Simulation summary

[r2SCAN+rVV10] In2Te5(II) (space group No. 15): electron mass within layers = 0.42 m_e, electron density of states mass = 0.74 m_e, effective density of conduction states at 300 K = 1.6e+19 per cm³, distance to the next conduction band = 0.00 eV, hole mass = 0.61 m_e, hole mass within layers = 0.51 m_e
[r2SCAN+rVV10] PbOs2O2Cl6 (space group No. 71): electron mass within layers = 0.24 m_e, electron density of states mass = 4.7 m_e, effective density of conduction states at 300 K = 2.5e+20 per cm³, distance to the next conduction band of its spin = 0.00 eV, hole mass = 0.43 m_e, hole mass within layers = 0.29 m_e